Cu$_2$Cr$_3$TiS$_8$ [R-3m, no. 166] by DFT-r2SCAN => r.m.s. amplitude of thermal vibration of Cu along the c-axis at T = 298 K 0.090 Å, rms thermal displacement of Cu atoms normal to the c axis at 298 K 0.095 Å, r.m.s. amplitude of thermal vibration of Cr along the c-axis at T = 298 K 0.081 Å, rms thermal displacement of Cr atoms normal to the c axis at 298 K 0.079 Å, r.m.s. amplitude of thermal vibration of Ti along the c-axis at T = 298 K 0.125 Å, rms thermal displacement of Ti atoms normal to the c axis at 298 K 0.098 Å
rhombohedral erbium oxyfluoride by DFT-r2SCAN => constant-volume specific heat capacity at 298 K 0.305 J g⁻¹ K⁻¹